Computed values

CoNi2Cu3Al6 (#6), +4.5% (001) biaxial strain, out-of-plane dimension fixed by hybrid DFT (HSE06) => density of states within about 0.4 eV of the Fermi level 0.210 states/eV per atom, spin polarisation near the Fermi level -9.40 %, largest spin moment on one atom 1.464 μB
Mn2PtCu8 (#12) by DFT (LDA) (remark: not the ground state) => density of states within about 0.4 eV of the Fermi level 0.513 states/eV per atom, spin polarisation near the Fermi level -35.36 %, largest spin moment on one atom 3.592 μB
La2Ag3Al (#69) by r2SCAN+rVV10 => density of states within about 0.4 eV of the Fermi level 0.720 states/eV per atom
LuAu3As2 (C2/m), at 5 GPa by DFT (PBEsol) => density of states within about 0.4 eV of the Fermi level 0.229 states/eV per atom